ordered Sn0.2Si0.3Ge0.5 in C2 was studied in DFT (r2SCAN), where its calculated bandgap equals 0.7 eV.
An indium-for-tin substitution in a sheet of SnO2 (25% In) was studied in hybrid DFT (HSE06), where its CBM depth below vacuum equals 8.7 eV.
A sheet of VFeBr6 in R3 (2 layers) was studied in rev-vdW-DF2 (remark: not the ground state), where its mean nearest-neighbor separation equals 2.512 Å, its distance between the outermost atomic planes equals 8.900 Å and its average layer spacing d_avg equals 6.001 Å.
The (110) surface of ThSi2 in I41/amd (4.3 Å film) was studied in DFT (r2SCAN), where its work function equals 3.6 eV.
A (11-20) slab of Bi2SrO6 in P-31m (8.4 Å film) was studied in PET-OMat-S (machine-learned potential), where its specific surface energy equals 0.9 J/m2.
A nickel-for-aluminum substitution (next to 6 Al and 6 Mg) in Al2Mg in Cmcm (1 in 24) was studied in revTPSS, where its N(E) within ~0.4 eV of EF equals 0.419 states/eV per atom.
Within DFT (PBEsol), the (11-20) surface of RbTiPBr2 in P-6m2 (8.4 Å film) is found to have a mean nearest-neighbor separation of 2.632 Å, a distance between the top and bottom atomic planes of the slab of 8.225 Å and a closest atom–atom distance of 2.221 Å.
Within SevenNet-l3i5 (machine-learned potential), a (11-20) slab of Al2CuAgO4 in P-6m2 (4.4 Å film) is found to have a specific surface energy of 1.2 J/m2.
Within MACE-MPA-0+D3(BJ) (machine-learned potential), a neutral oxygen monovacancy (site 1 of 3) in ordered Hf0.25Ti0.75O2 in Immm (36-atom cell, from the pure elements) is found to have a defect formation enthalpy ΔHf of 5.0 eV.
A freestanding sheet of Sb2Se3 in Pnma (3 layers) was studied in HSE03, where its calculated bandgap equals 1.1 eV. Experiment gives bulk Sb2Se3 (orthorhombic, Pnma) a band gap of 1.2 eV.
Within PET-OMat-S (machine-learned potential), In2AlGaP2As2 in C2 is found to have a cell volume per atom of 25 Å³ per atom.
A lead-for-sodium substitution in PtNa2H6 in Fm-3m (1 in 8) was studied in DFT (r2SCAN) (remark: doubtful), where its M_tot per cell equals 0.333 μ_B and its largest single-site spin moment (m_max) equals 0.024 μ_B.
A freestanding sheet of ordered Hf0.75Zr0.25Se2 was studied in hybrid DFT (HSE06), where its CBM depth below vacuum equals 4.9 eV.
ordered Sn0.5Ge0.5 in Pmma was studied in PET-OMAD-S (machine-learned potential), where its formation energy equals 0.1 eV per atom.
A phosphorus-for-arsenic substitution (4-fold site) in NiFeAs4 in R-3m (1 in 16) was studied in DFT (PBEsol), where its lattice parameter a equals 4.082 Å, its lattice parameter c equals 19.28 Å, its average distance from the dopant site to its 4 nearest neighbors equals 2.391 Å and its change in cell volume per atom equals -0.989 %.
A (110) slab of CrW2NbP2 in P4mm (9.0 Å film) was studied in PBE+rVV10L (remark: doubtful), where its N(E) within ~0.2 eV of EF equals 0.672 states/eV per atom.